Computed values

We ran r2SCAN+U on Mo2MgLa4O12 (P-1) and found that its rigidity modulus is 53.2 GPa, its Young's modulus is 137 GPa, its Poisson ratio is 0.29, its mass per unit volume is 6.17 g/cm^3, its bulk modulus −V(∂P/∂V) is 105 GPa and its A^U is 0.44.
We ran r2SCAN on La4IrPd2 (C2/m) and found that its B0 is 54 GPa.
We ran r2SCAN on Nb2Cr3Mn (R-3m) and found that its calculated band gap Eg is 0.00 eV.
We ran r2SCAN on Ag2Sr3 (R-3) (remark: metallic, and in good metals electrons carry most of the heat) and found that its carrier thermal conductivity at 300 K according to the Wiedemann–Franz law is 18 W m⁻¹ K⁻¹, its bulk/shear modulus ratio is 2.24, its longitudinal wave speed cL is 2.84 km/s, its speed of sound (transverse waves) is 1.50 km/s, its average elastic wave velocity vm is 1.68 km/s, its ΘD is 152 K and its minimum lattice thermal conductivity is 0.30 W m⁻¹ K⁻¹.